{"compound": "zinc indium arsenide Zn2InAs2", "space_group": "P-3m1, no. 164", "method": "r2SCAN", "absorption of a small sphere in water (400 to 700 nm) [μm²/μm³]": 9.1, "absorption of a small sphere in water (700 to 1350 nm) [μm²/μm³]": 4.5}